Compound  Case  Theory  Remark  Peak total electron-impact ionisation cross-section [Å²]
gaseous SiF(NH2)2  name: diamidofluorosilicon  binary-encounter-Bethe (BEB) theory on Hartree-Fock orbitals with an ωB97M-V threshold  this method missed its lab check  8.58